Cu [Fm-3m], free-standing 1.45 nm thick (111) film, 7 atomic layers, 300 K, current along [1-21]
functional: r²SCAN
remark: not checked against measurements
width-normalized ballistic conductance: 21.1 G₀/nm
ballistic conductance per unit cross-sectional area: 1.13 ×10¹⁵ S/m²
conductance per unit cross section relative to bulk in the ballistic limit: 1.00
σ/σ$_{bulk}$ in the constant relaxation time approximation with τ = τ$_{bulk}$: 0.967

breakdown of CHCC already adsorbed on ruthenium (0001) into CH* and C2*
functional: harmonic transition-state theory on optB88-vdW//rev-vdW-DF2
remark: the same calculation in rev-vdW-DF2 missed its lab check on barriers
log10(k$_{f}$/s⁻¹) at 200 °C: 2.3
log10(k$_{f}$/s⁻¹) at 300 °C: 4.1
log10(k$_{f}$/s⁻¹) at 400 °C: 5.4
log10 of the reverse rate coefficient in s⁻¹ per surface site at 300 °C, for unit coverages of the reacting species: 2.2

breakdown of SiHCH$_{3}$ already adsorbed on nickel (111) into CH$_{3}$* and SiH*
functional: harmonic transition-state theory on optB88-vdW//rev-vdW-DF2
remark: the same calculation in rev-vdW-DF2 missed its lab check on barriers
log10(k$_{f}$/s⁻¹) at 200 °C: 1.9
log10(k$_{f}$/s⁻¹) at 300 °C: 3.7
log10(k$_{f}$/s⁻¹) at 400 °C: 5.0
log10 of the reverse rate coefficient in s⁻¹ per surface site at 300 °C, for unit coverages of the reacting species: 8.1

amorphous mixed oxide of indium, gallium and zinc in the atomic proportions 3:1:2, O atom (bonded to 2 In and 2 Zn; to 2 In and 1 Zn without the defect; 3.66 Å from the defect) at interstitial H (charge +1; as a hydroxyl; nearest metals Zn at 2.4 Å, In at 2.7 Å, In at 2.7 Å, In at 2.7 Å and Ga at 3.4 Å)
functional: r²SCAN
remark: not checked against measurements; a learned potential made the glass; without the cell's charged background, about 0.2 eV higher per unit of positive charge; with the core hole its sign may differ
initial-state O 1s core-level binding energy shift relative to the O average in the defect-free film: 0.24 eV
defect-induced initial-state shift in the O 1s binding energy of the same atom: 0.20 eV

the reaction CH3N(C)CHCN(CH2)CH3* → CH3N(C)CHCN(CH)CH3* + H* on Co(0001)
functional: RPBE//rev-vdW-DF2
remark: not checked against measurements
reaction energy at infinite separation of the adsorbed species: -0.26 eV

gas-phase electron-impact dissociative ionization Re(NH$_{2}$) + e⁻ → Re⁺ + NH$_{2}$ + 2e⁻
functional: PBE0-D3(BJ)//ωB97X-D3(BJ)
remark: not checked against measurements
thermochemical reaction threshold ΔE(0 K): 10.25 eV

gas-phase dissociative ionization e⁻ + Cu(OiPr) → Cu + OiPr⁺ (rearranged) + 2 e⁻
functional: PBE0-D3(BJ)//ωB97X-D3(BJ)
remark: not checked against measurements
thermochemical reaction threshold ΔE(0 K): 8.06 eV

a-InGaO (In:Ga = 3:1), O atom (of those within 4 Å) whose 1s level changes most at an O vacancy holding one H (charge -1; with two electrons trapped on metals)
functional: HSE06 on r2SCAN geometries
remark: such values missed their lab check; a learned potential made the glass; most sites may ionize in a larger cell; some sites include a lasting rearrangement of the glass; most sites are probably less stable than at charge +1
¹⁷O NMR quadrupolar coupling magnitude abs(C_Q), averaged over 9 sites: 4.29 MHz
minimum magnitude of the ¹⁷O quadrupolar coupling constant C_Q over 9 sites: 2.41 MHz
largest absolute ¹⁷O NQCC (C_Q) of 9 oxygen sites: 6.00 MHz
variability (1 SD) in the magnitude of the ¹⁷O QCC (C_Q) across 9 sites: 1.28 MHz
mean magnitude of the ¹⁷O quadrupolar coupling constant C_Q over the 4 sites coordinated by 2 In and 1 Ga: 4.64 MHz
size of the quadrupole coupling C_Q of ¹⁷O (mean over the 4 sites where it's bonded to 3 In): 4.42 MHz

wurtzite GaN with 16.7% Ca and 16.7% Hf on the cation sublattice, fully relaxed, single Ga$_{32}$Ca$_{8}$Hf$_{8}$N$_{48}$ SQS
functional: r2SCAN+rVV10
average Born effective charge of Ga perpendicular to the c axis: 2.72 e
mean Born effective charge of gallium parallel to the c axis: 2.80 e
average Born effective charge of Ca perpendicular to the c axis: 2.19 e
mean Born effective charge of calcium parallel to the c axis: 2.30 e
average Born effective charge of Hf perpendicular to the c axis: 3.48 e
mean Born effective charge of hafnium parallel to the c axis: 3.84 e

w-AlN:Gd with Gd at 8.33% of cation sites, (0001) film, +2% biaxial strain, one Al$_{44}$Gd$_{4}$N$_{48}$ SQS
functional: r2SCAN+rVV10
remark: this method missed its lab check
ε$_{xx}$^∞ (x ⊥ c): 4.57
ε∞ (E ∥ c): 4.70

gas-phase dissociative electron attachment e⁻ + TeH(SMe) → Te(SMe) + H⁻
functional: B2GP-PLYP-D3(BJ)//ωB97X-D3(BJ)
remark: not checked against measurements
thermochemical reaction threshold ΔE(0 K): 1.93 eV

reaction step Ta(NH)Br$_{3}$(ad) → Ta(HBr)NBr$_{2}$(ad) over ε-TaN(10$\bar{1}$1) with nitrogen termination
functional: optB88-vdW//rev-vdW-DF2
remark: the same calculation in rev-vdW-DF2 missed its lab check; only an estimate, as no saddle converged
reaction barrier measured from the adsorbed reactant: 2.19 eV

polar orthorhombic ZrO$_{2}$ (space group Pca2_1) with 6.25% of the cations replaced by La and 6.25% by Ta, zero stress, single Zr$_{28}$La$_{2}$Ta$_{2}$O$_{64}$ SQS, homogeneous polarization switching via Pbcm, O ions crossing the cation planes
functional: r²SCAN
remark: not checked against measurements
energy barrier to polarisation reversal, ΔE$_{b}$: 130.3 meV per formula unit
total energy change on polarization reversal with the dopant configuration frozen: 0.0 meV per formula unit
P$_{s}$ = ΔP/2 along the c axis: 68.9 μC cm⁻²

hydroxylated α-Al2O3(0001), with 15.3 bridging OH per nm², Si atom (bonded to 4 F, and to O of the surface) of intact adsorbed SiF4, coverage 0.73 per nm²
functional: PBEsol ΔSCF on r2SCAN+rVV10 geometries
remark: not checked against measurements; a bond of the surface opens
Si 2p3/2 BE shift from Si with 4 bonded F neighbors in SiF$_{4}$ vapor: -3.53 eV

gaseous MnMe(CO)3⁺, sextet, cation of: tricarbonyl(methyl)manganese
functional: ωB97X-D3(BJ)
remark: a ground state's spin is unsure
charge on the Mn atom from Hirshfeld population analysis (HPA): 0.45 e
Hirshfeld fragment charge of the CH3 ligand: -0.15 e
Hirshfeld charge per carbonyl ligand: 0.23 e
Hirshfeld spin density on Mn: 4.60
spin population on the CH₃ ligand from Hirshfeld analysis: 0.13
Hirshfeld spin per CO: 0.09

free pair of neutral yttrium and cadmium atoms, state: lowest found, energy reference: free atoms
functional: scalar-relativistic MP2
remark: not checked against measurements
interaction potential at an internuclear distance of 1.6 Å: 20.54 eV
interaction potential at an internuclear distance of 1.8 Å: 10.29 eV
interaction potential at an internuclear distance of 2 Å: 5.238 eV
interaction potential at an internuclear distance of 2.2 Å: 2.668 eV
interaction potential at an internuclear distance of 2.6 Å: 0.539 eV
interaction potential at an internuclear distance of 2.8 Å: 0.068 eV

NH$_{2}$/NH-terminated amorphous Si$_{3}$N$_{4}$ (4.3 NH$_{2}$/nm², 4.3 NH/nm²), bis(ethylcyclopentadienyl)ruthenium adsorbed on a full inhibitor layer of benzotriazole (bound by benzotriazole + NH2* → C6H4N3* + NH3; 3.4 per nm²), less one molecule per cell,, supercell area of 1.16 nm²
functional: HSE06-D3(BJ)//r2SCAN+rVV10
remark: not checked against measurements; one patch of a glass that a learned potential made; the slab has a lower form
adsorption energy for molecular (undissociated) adsorption, negative if favourable: -1.12 eV

HfN [Fm-3m], Li migration by the vacancy mechanism, on Hf's site, paired with a vacancy of Hf
functional: r²SCAN
remark: not checked against measurements
impurity–vacancy binding energy (positive if attractive): -0.04 eV

pristine W(110), full inhibitor layer of trimethoxy(propyl)silane (bound by Si(nPr)(OMe)3 → SiC5H13O2* + CH2O* + ½ H2), A = 1.48 nm², θ = 2.0 molecules nm⁻²
functional: r2SCAN+rVV10
widest opening diameter with the most weakly bound molecule removed: 5.0 Å
van der Waals surface coverage: 0.98
diameter of the largest opening between the molecules: 0.8 Å
mean thickness of the molecular layer, from the surface to each molecule's top atom: 6.3 Å

a single W adatom on bare monoclinic HfO2(-111), unreacted with the surface
functional: HSE06+D3(BJ)//r2SCAN+rVV10
remark: the same calculation in r2SCAN+rVV10 missed its lab check; rests on an intact structure that is metastable against reacting with the surface
single-atom adsorption strength relative to the gas-phase atom (higher = more strongly bound): 2.20 eV

O vacancy near the interface of amorphous Al$_{2}$O$_{3}$ on bixbyite In$_{2}$O$_{3}$(001), 2.4 Å into the bixbyite In2O3 from interface 1, at a site bonded to 4 In
functional: TASK
remark: one site in one model; a metastable level in HSE06; the same calculation in HSE06 missed its lab check
(+2/+1) charge-transition level measured from the valence-band top of bixbyite In$_{2}$O$_{3}$: 2.44 eV
(+1/0) charge-transition level measured from the valence-band top of bixbyite In$_{2}$O$_{3}$: 1.70 eV

(2×1) Si(001) with H termination everywhere else, band of the antisymmetric Si-H stretch of SiH3 bonded to Ge (4 modes per cell) at the reacting site after the step Si2H6(g) → SiH3* + SiH3* (at neighbouring atoms of two dimers in one row (bare Ge and bare Ge)), simulation cell of 2.4 nm²
functional: r2SCAN+rVV10
remark: the product may have lower forms
mean bond distance of the stretching bonds: 1.485 Å
bond-projected interatomic force constant in Cartesian coordinates: 16.7 eV/Å²

freestanding monolayer h-BN with Bi substituted at the B site
functional: r2SCAN+rVV10
remark: the conduction band edge is a weakly bound state; such values missed their lab check
(0/−1) defect level below the bottom of the conduction band: 0.51 eV

zinc-blende InP [F-43m], Pb on In's site, with the pure elements as reservoirs
functional: r2SCAN+rVV10 with HSE06 band edges
remark: not checked against measurements
formation energy with the Fermi level at midgap: 1.30 eV
favoured charge state with the Fermi energy at the middle of the band gap: 1 e

short-circuited CoSi$_{2}$(001)/AlN(0001)/CoSi$_{2}$(001) capacitor with a wurtzite film and Co-terminated electrodes, 8 cation planes thick, fluorite-type CoSi2 strained to fit the film, abrupt single-domain model, at the interface that the polarization points away from
functional: r2SCAN+rVV10
remark: not checked against measurements; an electrode reconstructed
interfacial separation (outermost film cations to first electrode plane): 2.15 Å
corrugation of the electrode plane nearest the film: 0.10 Å
total Bader charge in the interface-side half of the electrode slab: 2.82 e/nm²
average net Bader charge of the outermost N in the film: -2.12 e
height of the film's outermost N atom relative to its last cation plane: 0.60 Å

gaseous Mo(CO)(PF3), name: carbonyl(trifluorophosphine)molybdenum
functional: B2GP-PLYP-D3(BJ)//ωB97X-D3(BJ)
remark: the singlet is spin-contaminated, so the true gap may differ much; a ground state's spin is unsure
triplet-to-singlet electronic energy change: 0.09 eV

Mg adatom on a free-standing 1T-ZrS$_{2}$ monolayer with a nearest-neighbour S divacancy across the layer, one vacancy in the top and one in the bottom face
functional: rev-vdW-DF2 on r2SCAN+rVV10 geometries
remark: the same calculation in r2SCAN+rVV10 missed its lab check; the empty opening is metastable
binding strength at the deepest site, measured from the isolated atom (positive if bound): 1.51 eV
energy at the top of the pass-through barrier, relative to the atom far from the sheet: -0.12 eV
ΔE$_{min}$ (ref. adatom on pristine sheet): 0.20 eV
saddle-point energy for permeation through the sheet, relative to an adatom on the pristine sheet: 1.60 eV

pseudomorphic Os on bare WC(0001), ending in W, 1 monolayer
functional: r2SCAN+rVV10
surface work function: 4.55 eV
d$_{min}$ between first-ML atoms and substrate W: 2.63 Å
Bader partial charge per atom in the first layer: -0.48 e
unsigned Hirshfeld spin moment per atom in the outermost layer: 0.00 μ_B
first moment of the top layer's d-projected DOS relative to E$_{F}$: -0.97 eV

ferroelectric LiNbO$_{3}$ [R3c], Zn$_{\mathrm{i}}$, atoms exchanged with reservoirs of the pure elements
functional: r2SCAN with HSE06 band edges
remark: a lower state may be missing; the guest may have taken a host atom's site; not checked against measurements
formation energy with the Fermi level at midgap: -1.50 eV
favoured charge state with the Fermi energy at the middle of the band gap: 2 e

Al adatom defect on a suspended 1T-PtS$_{2}$ monolayer
functional: HSE06
remark: the same atoms are lower as another defect; a hybrid suits the metal reservoir poorly; not checked against measurements
E$_{f}$(q = 0), μ_Al = μ(fcc Al): 1.20 eV

tetragonal (P42/nmc) HfO2 with Ta on 6.25% of the cation sites and N on 3.12% of the anion sites, stress-free, one quasi-random Hf30Ta2O62N2 cell
functional: HSE06 on r2SCAN+rVV10 geometries
remark: not checked against measurements; the tetragonal cell is distorted, and is tetragonal only on average
calculated bandgap energy (counting any defect levels): 5.4 eV

F at the Rh(111)/TaN(0001) coincidence interface with N-terminated WC-type TaN, interfacial solute density of one atom per 1.00 nm², 16:13 surface cells in coincidence at 13.9°, TaN side strained by 1.5% and 1.5%
functional: RPBE
remark: not checked against measurements; an idealized interface, with no sites tried inside the TaN
min E$_{seg}$ vs. substitutional solute in bulk Rh (E$_{seg}$ < 0: segregation favored): -1.80 eV